DFT results

[r²SCAN+U+rVV10] BrCl3Cs2Cu [I4mm, no. 107]: maximum sphere-projected spin moment = 0.56 μ_B
[r²SCAN+rVV10] Ac2Cs2NpS6 [C2/m, no. 12]: Np-projected spin moment magnitude from a calculation with spin-orbit coupling = 2.79 μ_B, total spin moment M_spin with spin–orbit coupling (SOC) = 2.87 μB per formula unit
[r²SCAN+U shifted to the HSE06 gap] CoMg14NiO16 [P4/mmm, no. 123]: refractive index extrapolated to infinite wavelength = 1.74, electronic contribution to the dielectric constant = 3.02, refractive index n (λ = 589 nm) = 1.76, long-wavelength refractive-index anisotropy = 0.016, Δn(589 nm) = 0.019, νd = 55
[r2SCAN] AuPd14Te [Amm2, no. 38]: PDOS(EF) of palladium 4d orbitals per eV per atom of Pd = 1.20, PDOS(EF) of gold 5d orbitals per eV per atom of Au = 0.22, PDOS(EF) of tellurium 5s orbitals per eV per atom of Te = 0.090, PDOS(EF) of tellurium 5p orbitals per eV per atom of Te = 0.46